1. ordered Na<sub>0.5</sub>Li<sub>0.5</sub>O (space group Cmmm, no. 65): DFT-HSE06 (remark: doubtful: the cell and its end members may not have kept one structure) ΔH<sub>mix</sub> relative to LiO (P42/mnm) and NaO (P42/mnm) 21.25 meV/atom